Simulation summary

* La3GdO [Pm-3m]: r2SCAN linear response paramagnetic Curie temperature θ_p from linear-response theory -111 K
* zinc-blende InSb [F-43m]: r2SCAN+rVV10 crystal density 5.67 g/cm³, E_coh 2.92 eV/atom; vs measured: density = 5.775 g/cm³ (298 K), cohesive energy = 2.8 eV per atom (zincblende)
* cubic Laves phase LaAl2: r2SCAN enthalpy of formation -0.55 eV/atom; vs measured: formation enthalpy = -150.7 kJ/mol
* TbTiSi [P4/nmm]: PBEsol+DMFT at 600 K with a fixed double counting, paramagnetic (remark: 4f levels left out; 4f moments left out) DMFT bandgap E_g in the PM phase 0.0 eV, mass renormalisation factor within DMFT 1.22, linear specific-heat coefficient γ (DMFT, per f.u.) 11.6 mJ/(mol K²), largest instantaneous local magnetic moment along one axis from DMFT 1.66 μB, max. long-lived local moment m_z (DMFT, PM phase) 0.35 μB